hexagonal Mg2Ni(11-22) surface, non-spin-polarized
functional: r²SCAN
surface energy: 1.2 J/m²

cesium ruthenate(102) surface (Pnma, No. 62)
functional: r²SCAN
surface energy: 0.2 J/m²

TmPt2B (P6222), (20-21) surface
functional: r²SCAN
surface energy: 1.9 J/m²

Tl4SI2(110) surface (Pbam, No. 55)
functional: r2SCAN+rVV10
surface energy: 0.2 J/m²

Sr3FeO6(110) surface (P21/c, No. 14)
functional: r²SCAN
surface energy: 0.6 J/m²

MnGaAl(100) surface (Amm2, No. 38)
functional: r²SCAN
surface energy: 1.4 J/m²

NaAu3O4(221) surface (Pm-3n, No. 223)
functional: r²SCAN
surface energy: 0.7 J/m²

Sc2Ni3Ga5 (Cmc21), (111) surface, no spin
functional: r²SCAN
surface energy: 1.5 J/m²